{"formula": "Ta2As3", "sg": "C2/m", "xc": "SevenNet-l3i5 (machine-learned potential)", "bulk modulus B [GPa]": 103}